First-principles data

According to DFT-r2SCAN, trigonal Ge$_2$Si$_3$C$_3$ (space group P3m1, No. 156) (sheared by +1.5% between the [11$\bar{2}$0] and [1$\bar{1}$00] axes) has a density of states within about 0.2 eV of the Fermi energy of 0.208 states/eV per atom, an E$_{strained}$ − E$_{unstrained}$ of 1.126 meV per atom and a shear stress component of 1.731 GPa.